DFT results

Formula; Space group; System; observed; Theory; Remark; Electron band mass [m_0]
Zr2GeSiO8; I-4, #82; +2% isotropic strain within the (100) plane; -; GLLB-SC; -; 1.41
CaZnCl4; P2/m; -; -; DFT-LDA; -; 0.42
CaSrSn2O6; P4/mmm; at 1.5 GPa; -; TPSS; -; 0.22
half-Heusler TiPtGe; F-43m, #216; -0.8% isotropic strain within the (001) plane; -; GLLB-SC; doubtful; 0.57
Li2Nb2O3S3; R3; -; -; DFT (PBEsol); -; 0.74
HfTi2SiO8; Pm, #6; -; -; vdW-DF2; -; 1.28
ZrTiO4; Pmn2_1, #31; -; -; DFT (PBE); -; 0.97
MgZn2Se3; Imm2, #44; uniaxial [001] strain of +1.5%; -; RPBE; -; 0.13
SiC3; Imm2, #44; uniaxial [100] strain of +3%; -; GFN1-xTB (tight binding); -; 0.72
TaNb2AsO10; Pm, #6; uniaxial [010] strain of -2%; -; DFT (PBEsol); doubtful: the gap is so narrow that the bands may be inverted; 0.84
h-BN; -; -; -; r²SCAN+rVV10; -; 0.54
2H-WSe2; P6_3/mmc, #194; -; -; vdW-DF-C09; -; 0.48
Mg4As2O9; P-3, #147; under an applied pressure of 6 GPa; -; r2SCAN meta-GGA; -; 0.41
BaPbZr2O6; Amm2; +4.5% biaxial strain in the (001) plane, other dimensions held; -; AM05; -; 0.86
KMgSb; P4/nmm, #129; -1.5% isotropic strain within the (110) plane; -; DFT (PBEsol); -; 0.28
BaCaZr2O6; Fm-3m, #225; -; -; r2SCAN meta-GGA; -; 0.52
Ge5SnN8; I-4, #82; -; -; rev-vdW-DF2; -; 0.17
GeSc2Se2Te2; I-4m2, #119; uniaxial [100] strain of +2.25%; -; r2SCAN meta-GGA; -; 0.41
Al4SeS3; Pm; -; -; DFT (PBEsol); -; 0.94
K6ZnS4; P6_3mc, #186; uniaxial [11-20] strain of +0.75%; -; DFT (PBE); -; 0.35
Cd4Te3Se; P-43m; +3.6% shear strain between [001] and [110]; -; DFT (PBEsol); -; 0.05
HfSn3O8; P2; -; -; SCAN; -; 0.29
In2GaAlO6; P-6m2; -1.6% uniaxial strain along [0001]; -; PBEsol+D3(BJ); -; 0.21
rock-salt AgBr; Fm-3m, #225; -; electron mass 0.289 m_e (polaron mass, low temperature, cyclotron resonance); revPBE+D3(BJ); -; 0.20
InB2N3; Cmcm, #63; -; -; TPSS; -; 0.43
BiFe2AlO6; R3, #146; -; -; r2SCAN meta-GGA; -; 1.85
Pb2HfTiO6; R3m, #160; -; -; DFT (PBE); -; 1.14
Ba4CaO5; I4/mmm, #139; -; -; DFT (PBE); -; 0.52
Y3LuO6; R3, #146; -; -; DFT (PBE); -; 0.48
Hf3SnO8; Pm-3m; -; -; DFT (PBE); -; 0.29
Cu2TaNbO6; R-3; -; -; DFT (PBEsol); -; 0.55
Sr2TiSnO6; P4/mmm, #123; -; -; DFT (PBEsol); -; 0.39